DFT results

Al3As3GaP (R3m, No. 160), (11-20)-oriented surface, 6.0 Å film by DFT-PBE → valence band maximum below the vacuum level 5.4 eV